LAK on r²SCAN geometries gives an O atom (bonded to 1 In, 1 Ga and 1 Zn at 1.81 to 2.10 Å) in amorphous InGaZnO4 (non-defective cell, melt-quench realization 3) (remark: such values missed their lab check; a learned potential made the glass) a quadrupole coupling C_Q of ¹⁷O of 4.52 MHz.

r2SCAN predicts that an O atom (bonded to 3 Ga at 1.81 to 2.05 Å) in amorphous Ga2O3 (non-defective cell, melt-quench realization 1) (remark: such values missed their lab check; a learned potential made the glass) has a quadrupole coupling C_Q of ¹⁷O of 5.25 MHz and a field-gradient asymmetry η of 0.44.

r2SCAN gives an O atom (bonded to 2 In and 1 Zn; 3.16 Å from the defect) at an O vacancy (charge 0; the missing O was bonded to 4 In; nearest metals In at 1.7 Å, In at 1.9 Å, In at 2.4 Å, In at 2.7 Å and In at 3.6 Å) in amorphous InGaZnO_x (In/Ga/Zn molar ratio 2/1/1) (remark: such values missed their lab check; a learned potential made the glass) a quadrupole coupling C_Q of ¹⁷O of 5.10 MHz and a field-gradient asymmetry η of 0.27.